| Crystal | System | Theory | Remark | H-H bond length within the adsorbate [Å] |
|---|---|---|---|---|
| H$_{2}$ on H-precovered (8.8 nm⁻²) Al-terminated γ-TiAl(110) | lateral cell area: 1.37 nm² | rev-vdW-DF2 | - | 0.75 |
| H$_{2}$ on NiSi$_{2}$(111) with Si termination and an H precoverage of 7.8 per nm² | lateral cell area: 1.15 nm² | rev-vdW-DF2 | - | 0.75 |
| H$_{2}$ on RuAl(100) with Al termination and an O precoverage of 22.3 per nm² | lateral cell area: 1.07 nm² | rev-vdW-DF2 | the surface itself rearranges; may include a further rebuilding of the surface | 0.75 |
| H2 adsorbed on Ir(211) precovered with 1.8 CH2CHCH2 per nm² | 1.09 nm² cell | rev-vdW-DF2 | it may split as it lands | 0.75 |